First-principles data

C2H4/Rh(211) (in-plane cell area 1.07 nm²) was studied in rev-vdW-DF2, where its work function at a coverage of 3.7 per nm² equals 4.36 eV, its Δq_Bader per adsorbate (mean, negative for electron gain) at 3.7 nm⁻² equals -0.15 e, its work function at a coverage of 4.7 per nm² equals 4.34 eV, its Δq_Bader per adsorbate (mean, negative for electron gain) at 4.7 nm⁻² equals -0.16 e, its work function at a coverage of 5.6 per nm² equals 4.36 eV and its Δq_Bader per adsorbate (mean, negative for electron gain) at 5.6 nm⁻² equals -0.17 e.

Within rev-vdW-DF2, an adlayer of atomic Al on Mo(111) (1.2 nm² cell) is found to have a work function at a coverage of 8.3 per nm² of 4.53 eV, a Δq_Bader per adsorbate (mean, negative for electron gain) at 8.3 nm⁻² of 0.39 e, a work function at a coverage of 11.6 per nm² of 4.54 eV, a Δq_Bader per adsorbate (mean, negative for electron gain) at 11.6 nm⁻² of 0.36 e, a work function at a coverage of 14.1 per nm² of 4.64 eV and a Δq_Bader per adsorbate (mean, negative for electron gain) at 14.1 nm⁻² of 0.34 e.

Within r2SCAN, a free-standing 1.9 nm thick (100) film of RuSi (Pm-3m) (13 atomic layers, both faces Si-terminated) (remark: this method missed its lab check on elements' work functions) is found to have a Φ of 5.55 eV.

pseudomorphic nickel on a bare MgO (100) surface (2-monolayer film) was studied in r2SCAN+rVV10, where its surface work function equals 4.56 eV, its shortest adlayer–O(substrate) interatomic distance, first adlayer equals 2.03 Å, its first-layer Bader charge per atom equals 0.03 e, its layer-resolved Hirshfeld spin moment per atom of the top layer, absolute value equals 0.73 μB and its surface d-band center vs. E_F, top layer equals -1.45 eV.

Within RPBE on rescaled r2SCAN geometries, a free-standing 0.24 nm thick (111) film of Ag (Fm-3m) (1 atomic layer) (remark: this method missed its lab check on elements' work functions) is found to have a Φ of 4.46 eV.

Within rev-vdW-DF2, N/NiSi2(111) adlayer system with atomic N on the Si termination (in-plane cell area 1.15 nm²) (remark: the surface itself rearranges; at best metastable in rev-vdW-DF2; lies above a mixture of thinner and denser layers in rev-vdW-DF2; may be far too high, as forms that rebuild the surface were set aside) is found to have a work function at a coverage of 5.2 per nm² of 5.25 eV and a Δq_Bader per adsorbate (mean, negative for electron gain) at 5.2 nm⁻² of -1.95 e.

A self-supporting film (orientation (0001), thickness 1.71 nm) of ruthenium metal (P63/mmc) (8-atomic-layer slab, ordered O adsorption on the top side at a coverage of 7.9 × 10¹⁴ atoms/cm²) was studied in PBEsol on rescaled r2SCAN geometries (remark: this method missed its lab check on elements' work functions), where its electron work function W, mean of the top and bottom sides equals 5.42 eV.

one V atom on free-standing pristine graphene (where it lands, in a periodic sheet of 72 atoms) was studied in r2SCAN+rVV10, where its work function Φ from the vacuum level on the atom's side equals 3.81 eV.

pseudomorphic Au/Zr(0001) (1 ML thick) was studied in r2SCAN+rVV10 (remark: the slab's magnetism may be an artefact), where its surface work function equals 3.70 eV, its shortest adlayer–Zr(substrate) interatomic distance, first adlayer equals 2.83 Å, its layer-resolved Hirshfeld spin moment per atom of the top layer, absolute value equals 0.00 μB and its surface d-band center vs. E_F, top layer equals -4.47 eV.

Within rev-vdW-DF2, one Fe atom on defect-free freestanding single-layer 1H-TaS2 (landing site, 48 atoms in the sheet supercell) is found to have a work function Φ from the vacuum level on the atom's side of 5.72 eV.

SiH3 overlayer on CoSi2(110) with both Co and Si exposed (in-plane cell area 1.21 nm²) was studied in rev-vdW-DF2, where its work function at a coverage of 4.1 per nm² equals 4.49 eV, its Δq_Bader per adsorbate (mean, negative for electron gain) at 4.1 nm⁻² equals -0.01 e, its work function at a coverage of 4.9 per nm² equals 4.45 eV, its Δq_Bader per adsorbate (mean, negative for electron gain) at 4.9 nm⁻² equals -0.02 e, its work function at a coverage of 5.8 per nm² equals 4.73 eV and its Δq_Bader per adsorbate (mean, negative for electron gain) at 5.8 nm⁻² equals 0.00 e.

Within PBEsol on rescaled r2SCAN geometries, a free-standing 4.1 nm thick (0001) film of Os (P63/mmc) (19 atomic layers) (remark: this method missed its lab check on elements' work functions) is found to have a Φ of 5.43 eV.

A self-supporting film (orientation (001), thickness 1.7 nm) of titanium disilicide (Fddd) (thickness of 8 atomic layers, top surface covered by an ordered layer of adsorbed oxygen at 5.1 atoms nm⁻², lattice parameters ordered a < b < c) was studied in r2SCAN (remark: this method missed its lab check on elements' work functions), where its electron work function W, mean of the top and bottom sides equals 3.76 eV.

pseudomorphic Zn on Ir(111) (2 monolayers) was studied in r2SCAN+rVV10, where its surface work function equals 4.55 eV, its shortest adlayer–Ir(substrate) interatomic distance, first adlayer equals 2.64 Å, its first-layer Bader charge per atom equals 0.22 e and its layer-resolved Hirshfeld spin moment per atom of the top layer, absolute value equals 0.00 μB.

Within RPBE on rescaled r2SCAN geometries, an unsupported nanowire of diameter 1.06 nm with its axis along [100], made of molybdenum disilicide (I4/mmm) (wire stoichiometry Mo7Si14, 21 atoms in the 1D unit cell) (remark: this method missed its lab check on elements' work functions) is found to have a Φ of 4.60 eV.

Within r2SCAN+rVV10, pseudomorphic W/Rh(111) (3-monolayer film) (remark: the slab's magnetism may be an artefact) is found to have a surface work function of 5.69 eV, a shortest adlayer–Rh(substrate) interatomic distance, first adlayer of 2.66 Å, a first-layer Bader charge per atom of 0.31 e, a layer-resolved Hirshfeld spin moment per atom of the top layer, absolute value of 0.00 μB and a surface d-band center vs. E_F, top layer of 0.17 eV.

Within r2SCAN+rVV10, one Rh atom adsorbed on 4% biaxially tensile-strained free-standing pristine graphene (landing site, 72 atoms in the sheet supercell) is found to have a work function Φ from the vacuum level on the atom's side of 4.22 eV.

Within r2SCAN+rVV10, a full inhibitor layer of pinacolborane (bound by HBpin → BC6H12O2* + ½ H2) on clean Cu(111) surface (lateral cell area 1.48 nm², 2.7 molecules per square nanometre) is found to have a work function (WF) of 2.94 eV.

Within rev-vdW-DF2, the Ni-terminated (100) surface of δ-phase Ni2Si with adsorbed H atoms (lattice axes b < a < c) (in-plane cell area 1.05 nm²) (remark: at best metastable in rev-vdW-DF2) is found to have a work function at a coverage of 15.3 per nm² of 5.30 eV and a Δq_Bader per adsorbate (mean, negative for electron gain) at 15.3 nm⁻² of -0.30 e.

TiN(100), bare before modification, with each of 2.8 N per nm² replaced by 3 F (surface area of 0.71 nm² per cell) was studied in RPBE//r2SCAN+rVV10 (remark: a rebuilt layer, which a real surface needn't reach), where its surface work function equals 3.60 eV and its work function change upon surface modification equals 0.96 eV.

an adlayer of acac on Al/Sc-terminated Al3Sc(111) (1.16 nm² cell, acac: acetylacetonate) was studied in rev-vdW-DF2, where its work function at a coverage of 0.9 per nm² equals 3.80 eV, its Δq_Bader per adsorbate (mean, negative for electron gain) at 0.9 nm⁻² equals -2.33 e, its work function at a coverage of 1.7 per nm² equals 3.61 eV, its Δq_Bader per adsorbate (mean, negative for electron gain) at 1.7 nm⁻² equals -2.34 e, its work function at a coverage of 2.6 per nm² equals 3.42 eV and its Δq_Bader per adsorbate (mean, negative for electron gain) at 2.6 nm⁻² equals -2.32 e.

pseudomorphic W/Nb(110) (1 ML thick) was studied in r2SCAN+rVV10, where its surface work function equals 4.84 eV, its shortest adlayer–Nb(substrate) interatomic distance, first adlayer equals 2.66 Å, its first-layer Bader charge per atom equals -0.34 e, its layer-resolved Hirshfeld spin moment per atom of the top layer, absolute value equals 0.00 μB and its surface d-band center vs. E_F, top layer equals 0.44 eV.

Within r2SCAN, a self-supporting film (orientation (110), thickness 2.27 nm) of tungsten disilicide (I4/mmm) (thickness of 10 atomic planes) (remark: this method missed its lab check on elements' work functions) is found to have a Φ of 4.17 eV.

Within rev-vdW-DF2, an adsorbed layer of NO on Si-terminated TaSi2(10-12) (in-plane cell area 1.53 nm²) (remark: the surface itself rearranges) is found to have a work function at a coverage of 7.9 per nm² of 6.02 eV and a Δq_Bader per adsorbate (mean, negative for electron gain) at 7.9 nm⁻² of -1.86 e.